{"formula": "PdPt2Bi2", "sg": "R-3m", "xc": "PBEsol", "N(E) within ~0.2 eV of EF [states/eV per atom]": 0.424}
{"formula": "dimagnesium germanide (Mg2Ge)", "sg": "P-62m", "xc": "AM05", "N(E) within ~0.2 eV of EF [states/eV per atom]": 0.228}
{"formula": "YNi4Sn", "sg": "Cmmm", "case": "on the lattice of YNi4Ge", "xc": "r²SCAN", "N(E) within ~0.2 eV of EF [states/eV per atom]": 0.632}
{"formula": "Hf2CuAs4", "sg": "P-4m2", "xc": "LDA", "N(E) within ~0.2 eV of EF [states/eV per atom]": 0.216}
{"formula": "ZrPd3Au2", "sg": "Cmmm", "case": "+1% biaxial strain in the (001) plane", "xc": "PBEsol", "N(E) within ~0.2 eV of EF [states/eV per atom]": 0.350, "strain energy Es [meV atom⁻¹]": 2.097, "direction-averaged in-plane stress σip (positive for tension) [GPa]": 2.055}
{"formula": "CuAl7", "sg": "C2/m", "xc": "HSE06", "N(E) within ~0.2 eV of EF [states/eV per atom]": 0.308}
{"formula": "Ti4GaO2S", "sg": "P-6m2", "xc": "r2SCAN+rVV10", "N(E) within ~0.2 eV of EF [states/eV per atom]": 0.653}
{"formula": "TaW2Ti2", "sg": "I4/mmm", "xc": "r²SCAN", "N(E) within ~0.2 eV of EF [states/eV per atom]": 1.246, "intraband plasma frequency ωp (isotropic average) [eV]": 5.276, "intraband plasma energy for polarisation parallel to the basal plane [eV]": 5.839, "intraband plasma energy for polarisation parallel to the c axis [eV]": 3.914, "product of resistivity and electron mean free path, averaged over directions [10⁻¹⁶ Ω m²]": 7.051, "in-plane ρλ product [10⁻¹⁶ Ω m²]": 5.792}
{"formula": "MoSbBi", "sg": "I4/mmm", "case": "at 1 GPa", "xc": "vdW-DF-cx", "N(E) within ~0.2 eV of EF [states/eV per atom]": 0.581}
{"formula": "Hf3ScAg4", "sg": "I4mm", "xc": "PBEsol", "N(E) within ~0.2 eV of EF [states/eV per atom]": 0.618, "GH [GPa]": 53.72, "Young's modulus (Voigt–Reuss–Hill average) [GPa]": 140.1, "second-order elastic constant C11 [GPa]": 207.1, "second-order elastic constant C12 [GPa]": 49.11, "second-order elastic constant C13 [GPa]": 101.2}
{"formula": "Lu2AsBi", "sg": "R-3m", "case": "+1.2% biaxial strain in the (0001) plane", "xc": "PBEsol+D3", "N(E) within ~0.2 eV of EF [states/eV per atom]": 0.170, "average band velocity magnitude at EF [10⁵ m/s]": 6.920}
{"formula": "Au2AgZn", "sg": "P4/mmm", "case": "at 6 GPa", "xc": "r²SCAN", "N(E) within ~0.2 eV of EF [states/eV per atom]": 0.251, "average band velocity magnitude at EF [10⁵ m/s]": 11.22}